DFT results

We ran r2SCAN meta-GGA on LaIr₂Al₂ (I4/mmm) and found that its nearest neighbours (Ir–Al) is 2.45 Å and its nearest neighbours (La–Ir) is 3.34 Å.

When CaCeF6 (Fm-3m) is calculated with r2SCAN meta-GGA, the nearest neighbours (Ce–F) is 2.17 Å and the nearest neighbours (Ca–F) is 2.25 Å.

We ran r²SCAN+rVV10 on C₁₃H₁₇Cl₂N₅O₂Pt (P1̄) and found that its nearest neighbours (H–Cl) is 2.05 Å and its nearest neighbours (Pt–Cl) is 2.30 Å.

We ran r2SCAN meta-GGA on TlCu₂TaS₄ (Ama2) and found that its nearest neighbours (Ta–S) is 2.28 Å, its nearest neighbours (Cu–S) is 2.32 Å and its nearest neighbours (Tl–S) is 3.21 Å.

When Li₃Er₂BiS₆ (C2/m) is calculated with r2SCAN meta-GGA, the nearest neighbours (Li–S) is 2.68 Å, the nearest neighbours (Er–S) is 2.71 Å and the nearest neighbours (Bi–S) is 2.79 Å.

When GaTiI₄ (C2/m) is calculated with r²SCAN+U+rVV10, the nearest neighbours (Ti–I) is 2.77 Å and the nearest neighbours (Ga–I) is 3.12 Å.

We ran r2SCAN meta-GGA on LiPrPtSn (F4̄3m) and found that its nearest neighbours (Li–Pr) is 2.98 Å, its nearest neighbours (Li–Sn) is 2.98 Å and its nearest neighbours (Pr–Pt) is 2.98 Å.

We ran r2SCAN meta-GGA on Ca₅Pd₂Ge (I4/mcm) and found that its nearest neighbours (Pd–Pd) is 2.69 Å, its nearest neighbours (Ca–Pd) is 3.01 Å and its nearest neighbours (Ca–Ge) is 3.24 Å.

We ran r²SCAN+rVV10 on LaYSb (I4/mmm) and found that its nearest neighbours (Y–Sb) is 3.09 Å and its nearest neighbours (La–La) is 3.15 Å.

When ErHO (F4̄3m) is calculated with r2SCAN meta-GGA, the nearest neighbours (Er–H) is 2.25 Å and the nearest neighbours (Er–O) is 2.25 Å.

We ran r2SCAN meta-GGA on MnPd₆Ag₃ (P2₁/m) and found that its nearest neighbours (Mn–Pd) is 2.63 Å, its nearest neighbours (Pd–Ag) is 2.74 Å and its nearest neighbours (Pd–Pd) is 2.77 Å.

When Ba₃Pt₄Zn₂In₂ (P3̄m1) is calculated with r2SCAN meta-GGA, the nearest neighbours (Pt–Zn) is 2.60 Å, the nearest neighbours (Pt–In) is 2.68 Å and the nearest neighbours (Ba–Pt) is 3.31 Å.

When Pd₆AuIn₅ (Immm) is calculated with r2SCAN meta-GGA, the nearest neighbours (Pd–In) is 2.75 Å and the nearest neighbours (Pd–Au) is 2.88 Å.

When KSr2RuO5 (Immm) is calculated with r2SCAN meta-GGA, the nearest neighbours (Ru–O) is 1.94 Å, the nearest neighbours (Sr–O) is 2.45 Å and the nearest neighbours (K–O) is 2.98 Å.

When YInGe (Cmcm) is calculated with r2SCAN meta-GGA, the nearest neighbours (In–Ge) is 2.94 Å and the nearest neighbours (Y–Ge) is 2.98 Å.

When Ba₂CuN₂ (I4/mmm) is calculated with r2SCAN meta-GGA, the nearest neighbours (Cu–N) is 1.79 Å and the nearest neighbours (Ba–N) is 2.75 Å.